DFT results

When YMn2Sn2 (I4/mmm) is calculated with DFT-r2SCAN (remark: not the ground state), the net magnetization is 1.57 μB/atom.